We ran HSE06 + one-dimensional multiphonon theory on a Si vacancy complexed with substitutional Ga on the Si site (VSi–GaSi) in 4H-silicon carbide in P6₃mc (at two h-type Si lattice sites, spin moment 1 μB in the 0 charge state and 2 μB in the -1 charge state, the -1 state being metastable rather than the lowest-energy form) (remark: the same atoms are lower as another defect; may be a broken-symmetry spin state; the spin is unsure; the pair isn't bound at some charges; other routes probably dominate; such values missed their lab check badly, and real capture can be far faster) and found that its hole trapping cross-section at 300 K, direct multiphonon mechanism, trap charge -1 before capture is 4.3e-15 cm², its hole trapping cross-section at 150 K, direct multiphonon mechanism, trap charge -1 before capture is 6.7e-15 cm², its hole trapping cross-section at 450 K, direct multiphonon mechanism, trap charge -1 before capture is 4e-15 cm², its hole capture coefficient Cp at 300 K by direct multiphonon capture, initial charge state -1 is 3.9e-08 cm³/s and its apparent activation energy Eσ for hole capture at charge -1, from the cross-section near 300 K is -0.01 eV.

We ran r²SCAN + one-dimensional multiphonon theory with HSE06 coupling on N on O's site next to Ta on Hf's site in monoclinic HfO2 in P21/c (on the O site with 4 Hf neighbours at a mean 2.20 Å, net spin 1 μB at charge -1 and 2 μB at charge -2) (remark: the pair isn't bound at some charges; one charge would lose its carrier to a band; such values missed their lab check badly, and real capture can be far faster) and found that its direct non-radiative multiphonon capture cross-section for electrons at 300 K, defect initially in charge state -1 is 4.4e-21 cm².